Simulation summary

YCuSnSe$_3$ (yttrium copper tin selenide) (space group P2$_1$/m) was studied in r2SCAN, where its effective electron mass at 23° to the [101] direction equals 0.26 m₀, its m$_e$*[010] equals 0.97 m₀ and its effective electron mass at 7° to the [10$\bar{1}$] direction equals 2.7 m₀.
FrMgBr$_3$ (francium magnesium bromide) (space group P6$_3$/mmc) was studied in r2SCAN+rVV10 shifted to the HSE06 gap, where its zero-frequency electronic refractive index equals 1.80, its high-frequency relative permittivity equals 3.23, its real part of the complex refractive index at 589 nm equals 1.83, its static electronic birefringence equals 0.002, its Δn at 589 nm equals 0.002 and its V-number equals 39.